DFT results

[RPBE] interfacial diffusion of Mo at the Rh(111)/α-quartz SiO2(0001) coincidence interface with O termination, 13:4 coincidence cell, rotation angle 13.9°, SiO2 strained by -1.5% and -1.5% (remark: the same calculation in r2SCAN missed its lab check; an idealized interface): energy of substitutional Mo above the most favourable Mo configuration there = 0.31 eV, E(Mo_Rh + V_Rh pair) − E(most stable Mo state there) = 0.00 eV